Calculated properties

Al₅Rh₄Ru (space group P4/mmm) | MACE-MPA-0 (machine-learned potential) (remark: without LO-TO splitting) | highest zone-center phonon frequency: 362 cm⁻¹
ZnRh₅ (space group P4/mmm) | r2SCAN+D3(BJ)-ATM | computed band gap: 0.00 eV
InAl₃P₂As₂ (space group Pmm2) | r2SCAN meta-GGA | volume: 22.9 Å³ per atom
cubic V₃Si, +0.8% uniaxial strain along [111] | HSE06 hybrid DFT | lowest optical phonon at the zone centre (negative if imaginary): -355.9 cm⁻¹
MgCaAsN₃ (space group P2₁) | PBEsol+D3(BJ) (remark: doubtful: it includes the strain energy of another functional's geometry) | formation energy: -0.71 eV per atom
Ag₅CuHf₆ (space group Cmm2) | r2SCAN+rVV10 | formation energy: -0.11 eV per atom
Ti3AuN (space group Pm-3m), +3% biaxial strain in the (001) plane | r2SCAN meta-GGA | lowest optical phonon at the zone centre (negative if imaginary): 120.1 cm⁻¹
Al₄Ti (space group R3̄m) | MACE-MPA-0 (machine-learned potential) | volume: 16.5 Å³ per atom
In₃Ru (space group P4₂/mnm), +1.2% biaxial strain in the (110) plane | HSE06 hybrid DFT | computed smallest direct gap: 0.989 eV
SnGe₃Si₈ (space group P3m1) | DFT-LDA | volume: 21.1 Å³ per atom
AlZrSe (space group P4/nmm) | optPBE-vdW | density of states within about 0.2 eV of the Fermi level: 0.535 states/eV per atom
InAl₃S₆ (space group Cm), +3% biaxial strain in the (001) plane, other dimensions held | r2SCAN meta-GGA | energy relative to the unstrained cell: 11.46 meV/atom | mean in-plane stress, positive in tension: 2.257 GPa
YK₂SbTe₄ (space group P2/m) | revPBE0 | computed smallest direct gap: 2.466 eV
AuNbHf₂ (space group P4/mmm) | PET-OMat-S (machine-learned potential) | highest zone-centre vibration of the computed cell: 183.5 cm⁻¹
TlSrRbCl₆ (space group P312) | HISS | computed smallest direct gap: 4.337 eV
RuMoTi₂ (space group P4/mmm) | HSE06 hybrid DFT (remark: without LO-TO splitting) | highest zone-center phonon frequency: 342 cm⁻¹